First-principles data

At the r2SCAN meta-GGA level, Sc4Rh5In (P4/mmm) shows a cell parameter a of 3.223 Å and a unit-cell parameter c of 15.88 Å.
At the HSE06 hybrid DFT level, a (010)-oriented surface of Cd2STe (Pmc21) (slab thickness = 7.5 Å) shows a surface energy γ of 0.23 J/m2.
At the HSE06 hybrid DFT level, a (11-20)-oriented surface of Ga2Al2NP3 (R3m) (slab thickness = 7.3 Å) shows a calculated direct gap E_g,dir of 2.420 eV.
At the r²SCAN+SOC level, a (001)-oriented surface of NdAsO4 (neodymium orthoarsenate) (I41/a) (slab thickness = 5.7 Å) shows a max. atomic spin moment m_s of 2.666 Bohr magnetons and a magnitude of the largest atomic orbital magnetic moment of 0.601 Bohr magnetons.
According to vdW-DF2, S replacing O (S_O) in K2H2MnOF5 (P21/m) (on 1 of 4 sublattice sites) (remark: not the ground state; doubtful: it includes the strain energy of another functional's geometry) has an energy of substitution of 2.73 eV.
At the r2SCAN meta-GGA level, a (11-20)-oriented surface of CuGePS (R3m) (slab thickness = 3.7 Å) shows a surface energy γ of 0.54 J/m2.
According to r2SCAN meta-GGA, a neutral H interstitial defect (H_i) in B2 CaPd (Ca-rich environment, 32 atoms per supercell) has a defect formation energy of -0.53 eV.
According to optB88-vdW, HfTiAsP (P-3m1) has a density of states within about 0.4 eV of the Fermi energy of 0.360 states/eV per atom.